{"compound": "GaAlBAs3", "space_group": "Imm2", "method": "DFT (r2SCAN)", "lowest zone-centre optic mode frequency (negative when imaginary) [cm-1]": 85.19}
{"compound": "La4Al4SeS", "space_group": "C2/m", "method": "PET-MAD-S 1.6 (machine-learned potential)", "transverse elastic wave velocity in the polycrystal [km/s]": 2.715, "ΘD (elastic) [K]": 301.5}
{"compound": "ordered In0.2Al0.8Sb0.2As0.8", "space_group": "Imm2", "method": "PBE0+SOC", "theoretical direct band gap [eV]": 2.137}
{"compound": "NaK2I2Br", "space_group": "Immm", "method": "PET-OMat-S (machine-learned potential)", "remark": "doubtful: the cell and its end members may not have kept one structure", "ΔE_mix vs. Immm K2NaI3 and Immm K2NaBr3 [meV per atom]": 5.013}